Simulation summary

rearranged form of amorphous Si3N4 with NH2 and NH, after adsorbing 5.2 HF per nm², removal of one surface atom as SiF4(g), 1.16 nm² cell / HSE06//r2SCAN+rVV10 (remark: not checked against measurements; a rebuilt layer, which a real surface needn't reach; an upper bound; one patch of a glass that a learned potential made) / lowest-energy removal cost among the sites examined, any ligands taken off the surface 6.56 eV
originally adsorbate-free Si(100) with buckled dimer rows in p(2×2) order, with 3.4 F nm⁻² added by adsorption, removal of one surface atom as SiF4(g), 1.18 nm² cell / rev-vdW-DF2//r2SCAN+rVV10 (remark: not checked against measurements; an upper bound) / lowest-energy removal cost among the sites examined, any ligands taken off the surface 3.83 eV
Cl/Pt(110) with 9.2 Cl atoms nm⁻² adsorbed on the originally clean surface, removal of one surface atom as PtCl2(g), 0.87 nm² cell / rev-vdW-DF2//r2SCAN+rVV10 (remark: not checked against measurements; an upper bound) / lowest-energy removal cost among the sites examined, any ligands taken off the surface 3.28 eV
Cl/Al(111) with 7.3 Cl atoms nm⁻² adsorbed on the originally clean surface, removal of one surface atom as AlCl3(g), 0.83 nm² cell / rev-vdW-DF2//r2SCAN+rVV10 (remark: not checked against measurements; a rebuilt layer, which a real surface needn't reach; an upper bound) / lowest-energy removal cost among the sites examined, any ligands taken off the surface 1.38 eV
fluorinated bixbyite In2O3(111) with 3.4 bridging F per nm², after 3.4 O per nm² were each swapped for 2 F, removal of one surface atom as InF3(g), 1.78 nm² cell / RPBE//r2SCAN+rVV10 (remark: not checked against measurements; a rebuilt layer, which a real surface needn't reach; an upper bound) / lowest-energy removal cost among the sites examined, any ligands taken off the surface 2.47 eV
AlN(10-10), with one NH2 on each top Al and one H on each top N, after replacing 6.5 NH2 per nm² by Cl, removal of one surface atom as AlCl3(g), 0.93 nm² cell / rev-vdW-DF2//r2SCAN+rVV10 (remark: not checked against measurements; an upper bound) / lowest-energy removal cost among the sites examined, any ligands taken off the surface 6.00 eV
initially bare Ag(100), after adsorbing 6.0 Cl per nm², removal of one surface atom as AgCl(g), 1.33 nm² cell / rev-vdW-DF2//r2SCAN+rVV10 (remark: not checked against measurements; an upper bound) / lowest-energy removal cost among the sites examined, any ligands taken off the surface 3.03 eV
F/Cu(110) with 22.3 F atoms nm⁻² adsorbed on the originally clean surface, removal of one surface atom as CuF2(g), 0.72 nm² cell / RPBE//r2SCAN+rVV10 (remark: not checked against measurements; a rebuilt layer, which a real surface needn't reach; an upper bound) / lowest-energy removal cost among the sites examined, any ligands taken off the surface 0.32 eV
hydroxylated α-Al2O3(0001), with 15.3 bridging OH per nm², after adsorbing 2.9 HF per nm², removal of one surface atom as H2O(g), 1.37 nm² cell / r2SCAN+rVV10 (remark: not checked against measurements; a rebuilt layer, which a real surface needn't reach; an upper bound) / lowest-energy removal cost among the sites examined, any ligands taken off the surface 0.71 eV
hydroxylated α-cristobalite SiO2(101) (4.9 single silanols/nm²) after adsorption of 4.9 HF/nm², removal of one surface atom as H2O(g), 1.63 nm² cell / r2SCAN+rVV10 (remark: not checked against measurements; an upper bound) / lowest-energy removal cost among the sites examined, any ligands taken off the surface 0.65 eV
F/Mo(100) with 7.6 F atoms nm⁻² adsorbed on the originally clean surface, removal of one surface atom as MoF6(g), 0.79 nm² cell / rev-vdW-DF2//r2SCAN+rVV10 (remark: not checked against measurements; an upper bound; r2SCAN+rVV10's magnetism here may be an artefact) / lowest-energy removal cost among the sites examined, any ligands taken off the surface 8.63 eV
O/Ru(0001) with 15.9 O atoms nm⁻² adsorbed on the originally clean surface, removal of one surface atom as RuO4(g), 0.76 nm² cell / rev-vdW-DF2//r2SCAN+rVV10 (remark: not checked against measurements; an upper bound) / lowest-energy removal cost among the sites examined, any ligands taken off the surface 5.54 eV
originally adsorbate-free Ge(100) with buckled dimer rows in p(2×2) order, with 6.3 Cl nm⁻² added by adsorption, removal of one surface atom as GeCl(g), 1.28 nm² cell / r2SCAN+rVV10 (remark: not checked against measurements; an upper bound) / lowest-energy removal cost among the sites examined, any ligands taken off the surface 4.74 eV
TiN(100), starting from the clean surface, with 1.4 N per nm² each exchanged for 3 F, removal of one surface atom as TiF(g), 0.71 nm² cell / rev-vdW-DF2//r2SCAN+rVV10 (remark: not checked against measurements; an upper bound) / lowest-energy removal cost among the sites examined, any ligands taken off the surface 7.00 eV
surface of amorphous InGaZnO4, initially clean, on which O atoms at an areal density of 1.7 nm⁻² have each been replaced with 2 F, removal of one surface atom as GaF3(g), 1.16 nm² cell / RPBE//r2SCAN+rVV10 (remark: not checked against measurements; an upper bound; one patch of a glass that a learned potential made) / lowest-energy removal cost among the sites examined, any ligands taken off the surface 2.84 eV
fluorinated wz-ZnO(0001) (5.6 μ-F/nm²) + 0.9 adsorbed HF/nm², removal of one surface atom as ZnF2(g), 1.08 nm² cell / HSE06//r2SCAN+rVV10 (remark: not checked against measurements; a rebuilt layer, which a real surface needn't reach; an upper bound; the polar slab has an unscreened field) / lowest-energy removal cost among the sites examined, any ligands taken off the surface 3.68 eV
F-containing a-HfO2 with 3.3 HF/nm² adsorbed (rearranged structure), removal of one surface atom as HfF4(g), 1.20 nm² cell / HSE06//r2SCAN+rVV10 (remark: not checked against measurements; a rebuilt layer, which a real surface needn't reach; an upper bound; one patch of a glass that a learned potential made) / lowest-energy removal cost among the sites examined, any ligands taken off the surface 3.28 eV
surface formed by adsorbing HF on bare GaAs(110) at an areal density of 6.7 nm⁻², removal of one surface atom as GaF3(g), 1.35 nm² cell / RPBE//r2SCAN+rVV10 (remark: not checked against measurements; an upper bound) / lowest-energy removal cost among the sites examined, any ligands taken off the surface 1.79 eV
initially bare m-ZrO2(-111) after adsorption of 6.8 HBr/nm², removal of one surface atom as H2O(g), 1.33 nm² cell / r2SCAN+rVV10 (remark: not checked against measurements; a rebuilt layer, which a real surface needn't reach; an upper bound) / lowest-energy removal cost among the sites examined, any ligands taken off the surface 1.11 eV
(2×1)-reconstructed Si0.5Ge0.5(100) surface with every dimer atom capped by a single H, after adsorbing 3.3 × 10¹⁴ O atoms/cm², removal of one surface atom as SiH(g), 1.23 nm² cell / RPBE//r2SCAN+rVV10 (remark: not checked against measurements; a rebuilt layer, which a real surface needn't reach; an upper bound; one random arrangement of the alloy) / lowest-energy removal cost among the sites examined, any ligands taken off the surface 5.63 eV
H/Ir(100) with 10.2 H atoms nm⁻² adsorbed on the originally clean surface, removal of one surface atom as Ir(g), 1.18 nm² cell / RPBE//r2SCAN+rVV10 (remark: not checked against measurements; an upper bound) / lowest-energy removal cost among the sites examined, any ligands taken off the surface 6.98 eV
H-decorated MoS2 single layer, 1.4 H adatoms per nm², removal of one surface atom as H2S(g), 1.40 nm² cell / rev-vdW-DF2//r2SCAN+rVV10 (remark: not checked against measurements; an upper bound) / lowest-energy removal cost among the sites examined, any ligands taken off the surface -0.11 eV
surface formed by adsorbing HCl on bare MgO(100) at an areal density of 2.8 nm⁻², removal of one surface atom as MgCl2(g), 1.41 nm² cell / r2SCAN+rVV10 (remark: not checked against measurements; a rebuilt layer, which a real surface needn't reach; an upper bound) / lowest-energy removal cost among the sites examined, any ligands taken off the surface 2.81 eV
initially bare cubic TaN(100), after replacing 1.3 N per nm² by O, removal of one surface atom as NO(g), 0.77 nm² cell / r2SCAN+rVV10 (remark: not checked against measurements; a rebuilt layer, which a real surface needn't reach; an upper bound; r2SCAN+rVV10's magnetism here may be an artefact; the starting surface has a lower form) / lowest-energy removal cost among the sites examined, any ligands taken off the surface 7.83 eV
(010)-oriented β-Ga2O3 with a hydroxylated surface (5.8 bridging and 5.8 terminal OH per nm²), treated with HF to an adsorbed density of 4.4 nm⁻², removal of one surface atom as GaF3(g), 1.37 nm² cell / RPBE//r2SCAN+rVV10 (remark: not checked against measurements; an upper bound) / lowest-energy removal cost among the sites examined, any ligands taken off the surface 3.68 eV
rearranged form of amorphous Ta2O5 with OH, after adsorbing 3.1 HF per nm², removal of one surface atom as H2O(g), 1.27 nm² cell / rev-vdW-DF2//r2SCAN+rVV10 (remark: not checked against measurements; an upper bound; one patch of a glass that a learned potential made) / lowest-energy removal cost among the sites examined, any ligands taken off the surface 0.98 eV
InP (110) surface, bare before adsorption, with 10.9 × 10¹⁴ H atoms/cm² adsorbed, removal of one surface atom as InH2(g), 1.47 nm² cell / HSE06//r2SCAN+rVV10 (remark: not checked against measurements; a rebuilt layer, which a real surface needn't reach; an upper bound) / lowest-energy removal cost among the sites examined, any ligands taken off the surface 3.84 eV